Computed values

r2SCAN+U predicts that IrCo₂O₄ in Pbca has a V/N of 11.2 Å³/atom.